Calculated properties

Al$_{2}$Ga$_{5}$Sb$_{7}$ [#1], neutral antimony vacancy ($\mathrm{V_{Sb}}$) (site 3 of 4), 28-site supercell, all Δμ = 0 relative to the elemental phases | r2SCAN-L (remark: doubtful: it includes the strain energy of another functional's geometry) | E$_{form}$: 3.2 eV
F$_{6}$Hg$_{2}$OZn$_{2}$ [#227], neutral oxygen interstitial ($\mathrm{O_{i}}$), 44-site supercell, all Δμ = 0 relative to the elemental phases | PBEsol+D3 (remark: doubtful: it includes the strain energy of another functional's geometry) | E$_{form}$: 0.8 eV
In2GaAs2Sb [C2/m] | GGA-PBEsol | average volume per atom: 23 Å^3/atom
Mg2GeSiN4 [I-4] | N12-SX | computed band gap: 4.9 eV